DFT results

1. Au$_{3}$InSn$_{2}$ intermetallic (P6/mmm, No. 191): r2SCAN-L DOS within ~0.2 eV of E$_{F}$ 0.456 states/eV per atom
2. LaCaPS (R$\bar{3}$m, No. 166): PBEsol (remark: without LO-TO splitting) highest Γ-point phonon frequency 274 1/cm
3. FeCo$_{3}$Ni$_{4}$ intermetallic (Immm, No. 71), -0.8% biaxial strain in the (100) plane: PBEsol+DMFT maximum PM-phase persistent d-shell moment 2.203 μ_B, largest equal-time local magnetic moment of any d shell 2.576 μ_B
4. FeCo$_{2}$Ga$_{4}$ intermetallic (I4/mmm, No. 139), -2.4% biaxial strain in the (001) plane: PBEsol unit-cell edge length a 5.469 Å, c lattice constant 5.878 Å, crystal density 8.551 g/cm^3, ⟨d$_{NN}$⟩ 2.429 Å, shortest Ga nearest-neighbour distance 2.429 Å, maximum first-shell Ga–neighbour separation r$_{max}$ 2.429 Å
5. FeCo$_{4}$Pd intermetallic (P6/mmm, No. 191): rVV10 K$_{0}$ 185 GPa
6. Pt$_{2}$NiCuAl$_{6}$ intermetallic (P3m1, No. 156): MACE-MPA-0 (machine-learned potential) lowest q = 0 optical phonon frequency ν$_{opt}$ (minus sign if imaginary) 78.75 1/cm
7. titanium iridium boride TiIr$_{2}$B$_{4}$ (Immm, No. 71): r2SCAN crystal density 11.84 g/cm^3, ⟨d$_{NN}$⟩ 2.009 Å, unit-cell edge length a 3.177 Å, unit-cell parameter b 3.310 Å, c lattice constant 12.69 Å, ⟨d⟩ from the Ir site to its 7 NNs 2.275 Å
8. HIrS$_{2}$ (Pmn2$_{1}$, No. 31): TASK threshold energy for strong absorption (10 per micrometer) 1.524 eV, n at 193 nm 2.124, extinction coefficient κ (λ = 193 nm) 1.120